Simulation summary

formula	symmetry	system	functional	remark	result
gas-phase dissociative electron attachment e⁻ + BMe2(OH2) → BMe2⁻ + H2O	-	-	r²SCAN-D4//ωB97X-D3(BJ)	not checked against measurements	thermochemical threshold at 0 K 0.39 eV
hexagonal YAuGe	P6$_{3}$mc	DFT-r2SCAN optimised crystal structure	HSE06 + Boltzmann transport with a constant relaxation time	the same calculation in r2SCAN missed its lab check on Hall coefficients for a constant mean free path; its Fermi surface is small, so slight doping could change this greatly; the mean Hall coefficient's sign depends on the scattering that is assumed; so anisotropic that a polycrystal's value can lie far from the mean	initial slope dρ_H/dB of the ordinary Hall resistivity for B ∥ a at 295 K (negative if electron-like) 247 ×10⁻¹⁰ m³/C; 295 K low-field ordinary Hall coefficient (B along c, electrons negative, holes positive) 272 ×10⁻¹⁰ m³/C; ordinary Hall coefficient R$_{0}$ in the weak-field limit at 295 K, averaged over directions (negative for electron-like carriers) 256 ×10⁻¹⁰ m³/C
OH-terminated amorphous SiO$_{2}$ (4.1 OH nm⁻²)	-	reaction O-H* + MoO2Cl2 → O-MoO2Cl* + HCl at a full inhibitor layer of pinacolborane (bound by HBpin + H* → BC6H12O2* + H2; 2.8 per nm²), 1.45 nm² supercell	r²SCAN+rVV10	one patch of a glass that a learned potential made; the reference layer relaxed to a lower form; the slab has a lower form	QTAIM charge of the reacting O atom at the transition state -1.44 e; QTAIM charge of the reacting H atom at the transition state 0.48 e; QTAIM charge of the reacting Mo atom at the transition state 2.56 e; QTAIM charge of the reacting Cl atom at the transition state -0.41 e
TaC	Fm-3m	Ni migration by the vacancy mechanism, on C's site, paired with a vacancy of C, rich limits set by the pure elements or spontaneous vacancies, ignoring other compounds	DFT (r2SCAN)	this method missed its lab check; diffusion in real samples may be far faster	E$_{a}$ for diffusion, equilibrium c$_{v}$, Ta-rich 2.66 eV; E$_{a}$ for diffusion, equilibrium c$_{v}$, C-rich 3.29 eV
As dangling bond (backed by two Ga and one As) near the interface of Al2O3 on As-terminated GaAs(001)	-	1.2 Å into the GaAs from interface 1, the upper As-terminated (001) face of GaAs against Al2O3, total charge +1, reaction: As-H + H in a bond of the channel → bare As + H2	HISS	one path at one site in one model; the bonds that change differ from those named; an end point may not be fully relaxed; not checked against measurements	initial state energy (E$_{IS}$) with respect to the isolated neutral DB, gaseous H$_{2}$ and a hole at the GaAs valence band edge -0.86 eV; energy of the final state with respect to the bare neutral dangling bond, a free H$_{2}$ molecule and a hole at the GaAs valence band maximum 0.84 eV
low-density a-InGaZnO$_{4}$ model with ρ = 5.53 g·cm⁻³	-	O atom (bonded to 2 In and 2 Zn at 2.02 to 2.32 Å), defect-free, melt-quenched sample 7	LAK on r²SCAN geometries	such values missed their lab check; a learned potential made the glass	nuclear quadrupole coupling constant C_Q of ¹⁷O -2.58 MHz
Si$_{32}$C$_{16}$O$_{48}$H$_{32}$ supercell representing OSG (SiCOH) with one CH$_{2}$ bridge per three oxygen bridges	-	one Cl2 molecule	transition-state theory on r²SCAN+rVV10	not checked against measurements; the glass is a bond-switching model; may hold only below about 10^4 Pa; for the intact gas, which may also react with the glass; may be too low, as a cell with no path isn't counted; uncertain by an order of magnitude or more; a real film may be far more permeable; in some cells one of the path's saddles is unconfirmed, so the barrier may be too low	log10 P (P in mol m⁻¹ s⁻¹ Pa⁻¹, dilute gas, 25 °C, median of 2 cells) -56.0
N(CH$_{3}$)$_{2}$* + CH$_{3}$OH* → HN(CH$_{3}$)$_{2}$* + CH$_{3}$O* on Mo(110)	-	-	harmonic transition-state theory on RPBE//rev-vdW-DF2	-	log10 of the forward reaction rate per site in s⁻¹ at unit coverages and 200 °C 8.1; log10 of the forward reaction rate per site in s⁻¹ at unit coverages and 300 °C 8.8; log10 of the forward reaction rate per site in s⁻¹ at unit coverages and 400 °C 9.3; log10 of the site-normalized backward rate constant in s⁻¹ at unit coverages, 300 °C 2.8
Hf(cyclo[CCHCHCHCH]) adsorbed on Si-terminated HfSi(210) (axes b < c < a)	-	-	rev-vdW-DF2	-	closest Hf(ads)–Si(surf) contact 2.53 Å; shortest bond from adsorbate Hf to surface Hf 3.07 Å; closest C(ads)–Si(surf) contact 1.96 Å; closest C(ads)–Hf(surf) contact 2.57 Å; maximum Hf-C bond length within the adsorbate 2.58 Å; largest C-C bond length inside the adsorbate 1.47 Å
Si dangling bond back-bonded to three Si atoms near the HfO$_{2}$/Si(001) interface	-	0.6 Å into the Si from interface 1, the upper (001) face of Si against HfO2, total charge 0, reaction: Si• + H2 → Si-H + H	HSE06 + transition-state theory with a kT/h prefactor	one path at one site in one model; the released atom ends up bonded, not free; this method missed its lab check	log10(k$_{f}$/s⁻¹) with zero-point energy correction at 125 °C 1.9; log10(k$_{f}$/s⁻¹) with zero-point energy correction at 400 °C 6.6; log10 k$_{r}$ (s⁻¹, ZPE-corrected, T = 125 °C) 5.1; log10 k$_{r}$ (s⁻¹, ZPE-corrected, T = 400 °C) 8.5
rutile tin dioxide	P4$_{2}$/mnm	vacancy–H defect pair ($\mathrm{Vac_{Sn}}$–$\mathrm{H_{i}}$), charge -3, C1 but nearly Cs symmetry, atom: the defect's H, with 1 O as neighbours	DFT (r2SCAN)	further local modes may be missing	highest local vibrational mode (LVM) frequency with only this atom allowed to move 3395 cm-1; Einstein-oscillator wavenumber ν̃_E for one atom vibrating along its second-stiffest axis in an otherwise rigid lattice 1049 cm-1; lowest principal Einstein frequency of the atom with the rest of the lattice held fixed 322 cm-1
Ru(C2H4)F4* dissociation into RuF4* and C2H4* on Ru(0001)	-	-	RPBE//rev-vdW-DF2	this method puts whole depositions too far uphill	ΔE$_{r}$ (each adsorbed species calculated separately) 0.11 eV
heavily arsenic-doped 4H-SiC (P6_3mc) with 0.781% silicon-site substitution (3.8×10²⁰ cm⁻³)	-	ordered array of neutral impurities on quasi-cubic (k) sites, 4 nearest-neighbor C, pure host's r2SCAN lattice, local symmetry 3m, spin-orbit coupling neglected	TASK on r²SCAN geometries	not checked against measurements; another form is close in energy, and other methods may prefer it	rigid-band Fermi level above the CBM of the pristine host at the same electron density 0.245 eV; Fermi-level DOS of the undoped crystal in the rigid-band approximation (RBA) at the same electron density n 3e+21 per eV per cm³
beta-Si$_{3}$N$_{4}$ (0001) surface, 6.0 NH$_{2}$/nm² + 6.0 NH/nm²	-	reaction N-H* + Hf(OMe)4 → N-Hf(OMe)3* + MeOH (first ligand exchange), 1.50 nm² surface cell	r²SCAN+rVV10	-	TS distance between the H and O atoms that become bonded 1.16 Å; TS distance between the Hf and N atoms that become bonded 2.19 Å; TS bond length of the N–H bond that is cleaved 1.36 Å; TS bond length of the Hf–O bond that is cleaved 2.28 Å; lower bound on the imaginary mode frequency at the first-order saddle point 767 cm-1
Gd-doped 180° (010) domain wall (Gd on the Hf site) in the polar orthorhombic Pca2_1 phase of Hf$_{0.5}$Zr$_{0.5}$O$_{2}$	-	sign change of the tetragonal order parameter at a locally Pbca wall, polar sheets in register, layer-by-layer cation order along c, charge -1 defect at (x, y, z) = (0, 0, 0) of the nonpolar parent cell, one every 53 Å² of wall, O crosses the metal plane during wall migration	PBEsol on r²SCAN+rVV10 geometries	not checked against measurements; uncorrected for its images' field, which can attract the wall	energy barrier for the DW to step through the point defect, easy direction of motion 0.789 eV; E$_{a}$ for the wall step through the defect, harder direction 0.841 eV; overall energy barrier for the domain wall to pass the defect, easier direction 0.799 eV; overall energy barrier for the domain wall to pass the defect, harder direction 0.847 eV
polar o-HfO$_{2}$ with 18.8% of the cations replaced by Ti	-	0 GPa, Hf$_{26}$Ti$_{6}$O$_{64}$ quasirandom supercell, single configuration	r²SCAN+rVV10	-	tr(ε^S)/3 (static, relative) 27.3; static k value along the long a-axis at fixed strain 23.1; low-frequency dielectric constant along [010], clamped cell 30.4; clamped static relative permittivity along the polar axis c 28.4